Formula; Space group; System; Functional; Remark; Result; measured
monoclinic SrAgBiSe3 (strontium silver bismuth selenide); P21/m, #11; (010) surface plane, 10.4 Å thick; LDA; doubtful: it includes the strain energy of another functional's geometry; E_surf 0.6 J/m²; -
monoclinic Sn2BiSbSe2S3; Cm, #8; -; PET-OMAD-S+D3(BJ) (machine-learned potential); -; "polycrystalline shear wave velocity 1.845 km s⁻¹; Debye temperature from elastic constants 210.3 K"; -
tetragonal Mo2RuNi intermetallic; I4/mmm, #139; (100) surface plane, 7.6 Å thick; LDA; -; D(E) averaged from about 0.2 eV below to about 0.2 eV above EF 0.926 states/eV per atom; -
SrPdNiZn; R3m; (11-20) surface, 8.5 Å film; r²SCAN; -; "nearest-neighbor distance averaged over all atoms 2.566 Å; geometric slab thickness excluding atomic radii 6.577 Å; shortest nearest-neighbor distance 2.405 Å"; -
Ge3Se2S; Amm2; -; HSE06; doubtful: it includes the strain energy of another functional's geometry; formation energy referenced to the Amm2 phases of GeS and GeSe 6.556 meV atom⁻¹; -
trigonal MnFe2Ni intermetallic; P3m1, #156; -; vdW-DF-cx; doubtful: it includes the strain energy of another functional's geometry; E_f 0.3 eV/atom; -
ZnTe; F-43m; Pt substituting for Zn, 1 in 16; GAM; -; "calculated maximum gap around the Fermi energy 0.394 eV; calculated HOMO-LUMO gap 0.000 eV"; undoped ZnTe (cubic, F-43m): band gap 2.26 eV (300 K)
hexagonal LaCo3CuC (lanthanum cobalt copper carbide); P6/mmm, #191; P_{C} defect, 1/6 substitution; BEEF-vdW; -; D(E) averaged from about 0.4 eV below to about 0.4 eV above EF 0.828 states/eV per atom; -
Zr4CoNiPt2; Pm; -; HSE06; -; "D(E) averaged from about 0.4 eV below to about 0.4 eV above EF 0.559 states/eV per atom; formation energy referenced to the Pmc21 phases of Zr2CoPt and Zr2NiPt -3.148 meV atom⁻¹"; -
rhombohedral MgCu2Se2 (magnesium copper selenide); R-3m, #166; -; PBEsol; -; V/N 18 Å3/atom; -
rhombohedral Ti2VMoC4 (titanium vanadium molybdenum carbide); R3m, #160; Al_{Ti} defect (site 1 of 2), 1/8 substitution; r²SCAN; doubtful: the cells may differ in a second way, such as a distortion that only some of them made, so their differences needn't come from the stated change; substitutional energy 2.7 eV; -
RaB2PbO6; R-3; neutral F interstitial, 30-atom cell, from the pure elements; HSE06; doubtful: it includes the strain energy of another functional's geometry; defect formation energy 0.1 eV; -